HSE06 hybrid DFT predicts that orthorhombic Ba2VO3H (Immm, #71) (at 3 GPa) has a theoretical bandgap energy of 2.9 eV.
HSE06 hybrid DFT gives monoclinic Hg2Mg4S2Te3Se (Cm, #8) a theoretical bandgap energy of 1.1 eV.
r²SCAN-L gives monoclinic Ge5Se7 (C2/m, #12) a theoretical bandgap energy of 0.0 eV.
SG4 predicts that orthorhombic Nb2PdPtGe2 (niobium palladium platinum germanide) (Pmc21, #26) has a theoretical bandgap energy of 0.0 eV.
DFT (PBEsol) predicts that orthorhombic GeSn6C (Amm2, #38) has a theoretical bandgap energy of 0.0 eV.
HSE06@PBE gives perovskite KZnF3 (Pm-3m) (+2.4% biaxial strain in the (110) plane, other dimensions held) a theoretical bandgap energy of 6.1 eV.
r2SCAN meta-GGA predicts that tetragonal HfWO4 (hafnium tungsten oxide) (P4/nmm, #129) has a theoretical bandgap energy of 0.0 eV.
r2SCAN meta-GGA predicts that orthorhombic MoIr2Co intermetallic (Amm2, #38) has a theoretical bandgap energy of 0.0 eV.
r2SCAN meta-GGA predicts that V4ZnC2As (P-6m2) (-0.75% uniaxial strain along [11-20]) has a theoretical bandgap energy of 0.0 eV.
mBEEF gives monoclinic HgZn4SeTe4 (Cm, #8) (at 3 GPa) a theoretical bandgap energy of 1.0 eV.
HSE06 hybrid DFT gives monoclinic Ga2Al3AsSb4 (Cm, #8) (+2% uniaxial strain along [010]) a theoretical bandgap energy of 1.0 eV.
HSE06 hybrid DFT predicts that monoclinic BeCd2SSe2 (Cm, #8) has a theoretical bandgap energy of 2.3 eV.
DFT-LDA predicts that cubic NbNi3Te4 (niobium nickel telluride) (P-43m, #215) has a theoretical bandgap energy of 0.0 eV.
HSE06 hybrid DFT predicts that triclinic Li2HPSe4 (P1, #1) has a theoretical bandgap energy of 2.8 eV.
vdW-DF2 predicts that tetragonal Ba2Ag2Pd2Sb3 (barium silver palladium antimonide) (I-4m2, #119) has a theoretical bandgap energy of 0.0 eV.
GAM gives trigonal NiRhF6 (nickel rhodium fluoride) (P-31c, #163) a theoretical bandgap energy of 0.0 eV.